{"compound": "cesium metatitanate", "space_group": "Cmce", "system": "temperature: 300", "method": "r2SCAN", "c-axis lattice thermal conductivity at room temperature from the Boltzmann transport equation with r2SCAN [W/m-K]": 0.70}
{"compound": "MgAl2SiAs4", "space_group": "I-42m", "system": "temperature: 300", "method": "r2SCAN", "c-axis lattice thermal conductivity at room temperature from the Boltzmann transport equation with r2SCAN [W/m-K]": 37.38}